First-principles data

Pb3Hf2TiO9 [Cm] by r²SCANh -> computed bandgap energy 3.9 eV
Ta2Nb4AsP5 [Imm2], Zr substituting for Nb (site 4 of 4), 12.5% Zr by r2SCAN meta-GGA -> cell parameter a 3.367 angstrom, b-axis length 3.361 angstrom, lattice constant c 34.73 angstrom, average of the 6 shortest interatomic distances from the doping site 2.594 angstrom, relative change in mean atomic volume 1.353 %
CdZn5O6 [Pmm2], Cu replacing Zn (Cu_Zn) (site 1 of 3), 1/10 substitution by vdW-DF-cx (remark: doubtful: it includes the strain energy of another functional's geometry) -> substitutional energy 2.7 eV
Ta3Nb3P2N4 [P1] by PET-OMAD-S (machine-learned potential) -> formation energy -0.9 eV per atom
CrB-type calcium monosilicide(001) surface [Cmcm], slab thickness = 3.9 Å by r²SCAN+D3(BJ) (remark: doubtful: it includes the strain energy of another functional's geometry) -> γ_surf 1.0 J/m2
HfZrS4(010) surface [P21/c], slab thickness = 6.3 Å by GLLB-SC -> computed bandgap energy 3.9 eV
α-lead fluoride(010) surface, slab thickness = 7.7 Å by MACE-MPA-0 (machine-learned potential) -> γ_surf 0.2 J/m2
MoNiSi(110) surface [F-43m], slab thickness = 9.9 Å by DFT (PBE) -> ⟨dNN⟩ 2.378 angstrom, geometric slab thickness excluding atomic radii 7.971 angstrom, smallest interatomic separation 2.329 angstrom
Al2B2PN3 [Fmm2] by DFT (PBEsol) (remark: doubtful) -> hole effective mass (harmonic mean over directions) 0.652 m₀
Ru5Ni(100) surface [Pmn21], slab thickness = 8.1 Å by PET-OMat-S (machine-learned potential) -> γ_surf 3.0 J/m2
KLaTi2O6 [P4/mmm], Sr replacing K (Sr_K), 1/4 substitution by DFT-LDA -> substitutional energy -2.1 eV
ZrTiN2 [R-3m], (11-20) surface, 7.8 Å film by DFT (PBE) (remark: doubtful) -> N(E) within ~0.2 eV of EF 0.469 states/eV per atom
L10 TiGa(110) surface [P4/mmm], slab thickness = 21.6 Å by DFT (PBEsol) -> γ_surf 1.6 J/m2
Sb3O7F [Cmmm] by DFT (PBE) -> computed bandgap energy 0.0 eV
GaP (gallium phosphide), (110) slab, slab thickness = 21.1 Å by DFT (PBEsol) -> γ_surf 0.9 J/m2 [measured: surface energy = 1.9 J/m² (zinc-blende, (110) face)]
ScInAl2O6 [R3] by DFT (PBEsol) (remark: doubtful) -> hole effective mass (harmonic mean over directions) 1.609 m₀